Computed values

* Ni3Cu [No. 65]: DFT-r2SCAN R(450 nm) 64 %, R(550 nm) 67 %, R(633 nm) 69 %, R(650 nm) 69 %
* Cs2PoF6 [No. 164]: r2SCAN shifted to the HSE06 gap direct-transition absorption onset at α = 1 × 10⁴ cm⁻¹ 6.09 eV, computed offset of the absorption onset above the band gap 0.07 eV, direct-transition absorption onset at α = 10 × 10⁴ cm⁻¹ 6.17 eV, direct absorption coefficient at 589 nm 0.00 per μm, maximum theoretical PV efficiency for a 0.5-micrometer-thick absorber (direct absorption only) 0.0 %
* Mn3P2 [C2/m]: DFT-r2SCAN intraband plasma frequency 2.04 eV, rms Fermi velocity ⟨v_F²⟩^(1/2) 2.20 ×10⁵ m/s, λ × ρ_0 28.2 ×10⁻¹⁶ Ω m², minimum plasma frequency 1.81 eV, plasma frequency along the direction where it is highest 2.32 eV, ρλ product along the best axis 22.3 ×10⁻¹⁶ Ω m²
* Cs2TaClF6 [C2/m]: DFT-r2SCAN ΔE_f -3.2 eV/atom
* Sn7GeO16 [Immm]: DFT-r2SCAN EFG tensor eigenvalue V_zz for Ge -3.50 ×10²¹ V/m², EFG asymmetry parameter η at the Ge site 0.97, modulus of the germanium nuclear quadrupole coupling e²Qq/h 16.6 MHz, highest Ge NQR frequency 2.54 MHz
* Ba2Zn3Sn4Ge [P-4m2], 119Sn Mössbauer spectrum: DFT-r2SCAN mean isomer shift δ with respect to CaSnO3 or SnO2 2.11 mm/s
* LaCoP [No. 109]: DFT-r2SCAN avg. spin mag. moment per Co (own + induced) 1.01 μ_B
* Ba2RhPtGa6 [No. 166]: DFT-r2SCAN intraband plasma frequency 2.33 eV, rms Fermi velocity ⟨v_F²⟩^(1/2) 3.44 ×10⁵ m/s, λ × ρ_0 33.8 ×10⁻¹⁶ Ω m², minimum plasma frequency 2.20 eV, plasma frequency along the direction where it is highest 2.40 eV, ρλ product along the best axis 33.7 ×10⁻¹⁶ Ω m²
* Ir2ZnSn2 [No. 71]: DFT-r2SCAN ΔE_f -0.2 eV/atom
* LaMnGeO5 [No. 2]: r2SCAN+U modulus of elasticity in shear 55.5 GPa, E-modulus 145 GPa, Poisson ratio (ν) 0.31, ρ 5.64 g/cc, hydrostatic bulk modulus 122 GPa, universal anisotropy 0.56
* V3MnGa [No. 12]: DFT-r2SCAN 3d-projected electron count per V site in the occupied bands 4.0, band center ε_3d − E_F of occupied V states -1.54 eV, 3d-projected electron count per Mn site in the occupied bands 5.7, band center ε_3d − E_F of occupied Mn states -2.47 eV, 4s-projected electron count per Ga site in the occupied bands 1.2, band center ε_4s − E_F of occupied Ga states -7.21 eV
* Pd6Pt2Al [No. 12]: DFT-r2SCAN mean Bader effective charge Q_B of Pd -0.27 e, mean Bader effective charge Q_B of Pt -0.17 e, mean Bader effective charge Q_B of Al 1.98 e
* Sc3CuSe [No. 12]: DFT-r2SCAN magnetic moment 0.0 μB per atom
* C4H6ClCuN10 [No. 13]: r2SCAN+rVV10 density of states effective mass for electrons 7.1 m0, effective conduction band density of states (300 K) 4.7e+20 per cm³, energy of the next conduction band above the lowest one 0.00 eV, m_h* 5.2 m0, hole DOS mass m_dh 11 m0, effective density of states in the valence band at room temperature 9.6e+20 per cm³
* Ag2NiGeS4 [P1]: DFT-r2SCAN stiffness matrix element C11 76.2 GPa, stiffness matrix element C12 59.8 GPa, stiffness matrix element C13 56.7 GPa, stiffness matrix element C22 85.7 GPa, stiffness matrix element C23 58.4 GPa, stiffness matrix element C33 77.5 GPa
* V2CS2 [No. 166]: r2SCAN+rVV10 Im ε_inter at ħω = 3 eV 13, Im ε_inter at ħω = 5 eV 8.9